First-principles data

1. TaN (tantalum nitride) [P-6m2, #187], bromine trapped by the tantalum vacancy, Br coordinated by 6 N and 7 Ta, vacancy formation energy included, Br from HBr releasing H2, removed Ta referenced to elemental Ta: r2SCAN+rVV10 on rescaled r2SCAN geometries (remark: not checked against measurements) E_sol (no ZPE) 8.56 eV, heat of solution with the ZPE correction calculated in r2SCAN 8.57 eV
2. RuSi (ruthenium monosilicide) [Pm-3m, #221], Ni in an interstitial position: DFT (r2SCAN) (remark: not checked against measurements) Ni defect formation energy (reference: elemental bulk Ni) 5.71 eV